## clean Rh(111), surface Rh atom (bonded to 9 Rh, and to Ge and Cl of the adsorbate; 0.1 Å above the adsorbate-free surface's top heavy atom; one of 2 alike) beside reacted GeCl4 (split into Ge (on Rh) and 4 × Cl (on Rh)), adsorption density 1.01 nm⁻²
r2SCAN on r2SCAN+rVV10 geometries results
remark: other products may be lower
Bader charge on Rh in the ground state: -0.03 e
Bader charge on core-ionised Rh, counting the hole's positive charge: -0.13 e